Simulation summary

## ordered HgSe0.75S0.25 (space group #215)
r²SCAN+D4 results
volume per atom: 28 Å³ per atom